| compound | space group | theory | remark | result |
|---|---|---|---|---|
| CaCoMnGe2 | I-4m2 | r2SCAN | doubtful | unit-cell edge length a 4.064 Å; c lattice constant 10.49 Å; calculated density 5.734 g/cm³; average nearest-neighbor distance ⟨d_NN⟩ 2.571 Å |
| PtPdIn | C2/m | PBEsol+DMFT | - | maximum dynamically screened moment of a d shell in the paramagnetic state 0.010 μ_B; maximum equal-time d-shell moment 0.696 μ_B; mass enhancement m*/m 1.014 |